r2SCAN+rVV10 gives La₂AcIn (P4/mmm, tetragonal) a mass per unit volume of 7.62 g/cm^3, a signed distance to the hull of all other phases (positive above) of 32 meV/atom, a cohesive energy per atom of 4.08 eV/atom and a total DOS at the Fermi energy of 1.57 per eV per atom.
r2SCAN predicts that Sr₃MnN₃ (P6₃/m, hexagonal) (wavelength: 800, thickness: 10) has a color coordinate a* of -1, a CIE b* of -1, a chroma of 1, a flat-surface solar absorptance of 74 %, a luminous transmittance in daylight (10 nm film) of 62 % and a hyperbolic window width ΔE of 0.59 eV.
r2SCAN gives Y₂(SO₄)₃ (C222, orthorhombic) (remark: without LO-TO splitting) a highest optical phonon frequency at Γ of 1212 cm⁻¹.
phonons alone in PBEsol, at 300 K gives KHf₃P₄ (R3̄m, rhombohedral) a 300 K mean free path of conduction electrons of 5.1 nm.